Simulation summary

Q: What does DFT (PBEsol) give for the point defect Pb_Sb in PtDySb (space group #216) (site fraction 1/8)?
A: The density of states within about 0.4 eV of the Fermi energy is 1.825 states/eV per atom, the spin polarisation near the Fermi level is -83.01 %, the total spin moment ms of the cell is 39.32 Bohr magnetons and the max. atomic spin moment ms is 4.813 Bohr magnetons.

Task: estimate the rev-vdW-DF2 result for a neutral F vacancy in Cs2NaWF6 (space group Fm-3m) (30-atom cell) (remark: doubtful: the average over energy may be far from the value at the Fermi level itself, and can even change the other way).
Answer: density of states within about 0.4 eV of the Fermi energy 0.840 states/eV per atom

Task: estimate the r2SCAN+SOC result for a neutral Ti-on-Zr antisite in HfZrTi2As2 (space group I4mm) (30-atom cell).
Answer: density of states within about 0.4 eV of the Fermi energy 0.548 states/eV per atom

Task: estimate the HSE06 hybrid DFT result for the point defect Fe_Ta (site 3 of 3) in alpha-Ta₅Si₃ (space group #140) (doped with 10% iron).
Answer: density of states within about 0.4 eV of the Fermi energy 0.279 states/eV per atom, spin polarisation near the Fermi level 3.60 %, total spin moment ms of the cell 3.598 Bohr magnetons and max. atomic spin moment ms 3.336 Bohr magnetons

Q: What does r2SCAN+rVV10 give for the point defect As_Co in hcp Co (space group #194) (site fraction 1/36)?
A: The density of states within about 0.4 eV of the Fermi energy is 0.809 states/eV per atom, the spin polarisation near the Fermi level is -65.36 % and the max. atomic spin moment ms is 1.857 Bohr magnetons.

Task: estimate the r2SCAN meta-GGA result for Nb₅Ta₃C₆Si₂ (space group #156) (remark: doubtful).
Answer: density of states within about 0.4 eV of the Fermi energy 0.373 states/eV per atom

Q: What does DFT (PBEsol) give for Mg₃Ba₂Si₄ (space group #2)?
A: The density of states within about 0.4 eV of the Fermi energy is 0.298 states/eV per atom.

Q: What does TM give for a neutral Cu interstitial in FrAgF5 (space group C2/m) (28-atom cell)?
A: The density of states within about 0.4 eV of the Fermi energy is 0.266 states/eV per atom.